{"formula": "Mg2ZnCd3Se2Te4", "sg": "C2, monoclinic", "xc": "DFT-LDA", "remark": "doubtful: it includes the strain energy of another functional's geometry", "energy of mixing from MgZn2SeTe2 and MgCd2SeTe2 in the Imm2 structure [meV/atom]": 1.348}